Simulation summary

1. half-monolayer (2×1) phase of O in triply coordinated sites on Mo(110), surface Mo atom (bonded to O and 10 Mo, and to Cl of the adsorbate; 1.1 Å below the adsorbate-free surface's top heavy atom; one of 2 alike) beside intact adsorbed HfCl4, θ = 0.89 nm⁻²: RPBE ΔSCF on r2SCAN+rVV10 geometries (remark: its lab check passed, but had no case like this; at best metastable, as a reacted form is lower) Mo 3d5/2 XPS peak position on a Fermi-referenced binding-energy scale calibrated with one measured line 227.96 eV, Mo 3d5/2 chemical shift referenced to the substrate's own Mo 3d5/2 line 0.07 eV